First-principles data

Ti3O3N2 [Cmcm]
functional: DFT-PBEsol
static k value: 41

WOSCl [C2]
functional: r²SCAN+rVV10
D_calc: 5.80 g cm⁻³
E_compound − E_competing phases: 14 meV per atom
energy of cohesion: 5.36 eV per atom